Compound	Space group	System	Theory	Result
Cd2TeSe	P3m1	-	r2SCAN	lattice constant a 4.488 Å; length of lattice vector c 7.344 Å; crystal density 5.591 g/cc; mean nearest-neighbour (NN) spacing 2.706 Å; mean bond length at the Te site for 4-fold coordination 2.810 Å
CaCo2Si2	-	(100) film, about 10 Å thick, with Pd for the outermost Co	HSE06	vacuum work function 3.98 eV
MnAl2(010) surface	Fddd, orthorhombic	5.9 Å thick film	PBEsol	surface formation energy 2.21 J m⁻²
Hf4GeSi	P4/mcc	-	r2SCAN	lattice constant a 6.580 Å; length of lattice vector c 5.229 Å; crystal density 11.95 g/cc; mean nearest-neighbour (NN) spacing 2.731 Å; separation of the closest pair of atoms 2.614 Å